Computed values

compound & space group & case & theory & ²⁷Al quadrupolar coupling constant [MHz] & asymmetry parameter of the electric-field-gradient (EFG) tensor & Voronoi spin population of the atom [electrons] & l = 0 projected spin population in the atom's PAW sphere [electrons] & PAW-sphere p spin population of the atom [electrons] & atomic d spin population ρ$_d$ (PAW sphere) [electrons] \\
\hline
wurtzite gallium mononitride & P6$_3$mc & Al-N pair ($\mathrm{Al_{Ga}}$–$\mathrm{N_{i}}$), charge 0, spin 1/2, about C1 symmetry, nucleus: Al with 5 N at 1.85 to 2.15 Å, part of the defect, 1.85 Å from the atom with the most spin & DFT-HSE06 & 9.55 & 0.42 & 0.007 & -0.001 & -0.001 & 0.004 \\